First-principles data

When Co5Al4Ge [P4/mmm] (+1% uniaxial strain along [001], other dimensions held) is calculated with LDA, the net magnetic moment μ is 0.10 μB/atom.